Simulation summary

| Crystal | Space group | Case | Theory | Remark | Result |
|---|---|---|---|---|---|
| Mg-Y-Ag compound MgY$_{2}$Ag | #225 | - | rVV10 | - | density of states within about 0.4 eV of the Fermi level 1.093 states/eV per atom |
| YCo$_{2}$P$_{2}$ (yttrium cobalt phosphide) | #164 | - | AM05 | - | density of states within about 0.4 eV of the Fermi level 0.678 states/eV per atom |
| 1T-ZrTe2 | P-3m1 | Y substituting for Zr, 1 in 9 | rev-vdW-DF2 | - | density of states within about 0.4 eV of the Fermi level 0.309 states/eV per atom |
| Ba-Mg-Ag-In compound BaMg$_{2}$AgIn | #107 | zinc-for-silver substitution, 11.1% Zn | GGA-PBEsol | doubtful: it relaxed to a cell whose proportions differ from the given one's by over 8% | density of states within about 0.4 eV of the Fermi level 0.701 states/eV per atom |
| NiAl2O4 | I41/amd | - | PBEsol+U | - | density of states within about 0.4 eV of the Fermi level 0.427 states/eV per atom; spin polarisation near the Fermi level -100 %; largest spin moment on one atom 1.685 μB |
| Au3Cu | Pm-3m | Mn substituting for Cu, 25% Mn | GGA-PBEsol | - | density of states within about 0.4 eV of the Fermi level 0.343 states/eV per atom; spin polarisation near the Fermi level -18.51 %; net spin moment of the cell 4.624 μB; largest spin moment on one atom 4.183 μB |
| NbIr | Pmma | - | vdW-DF3-opt2 | - | density of states within about 0.4 eV of the Fermi level 0.861 states/eV per atom |
| V$_{9}$Se$_{8}$ (vanadium selenide) | #1 | chlorine-for-selenium substitution (site 2 of 8), 1 in 16 | HSE06 | - | density of states within about 0.4 eV of the Fermi level 0.321 states/eV per atom |